Cd$_{3}$Hg$_{2}$Te$_{5}$ (Imm2); PET-OMAD-S (machine-learned potential); E$_{form}$: -0.28 eV per atom
W$_{2}$Mo$_{2}$CrN$_{5}$ (P3m1), P3m1 ordering, 14% unlike pairs; PET-OMat-S (machine-learned potential); E$_{form}$: -0.37 eV per atom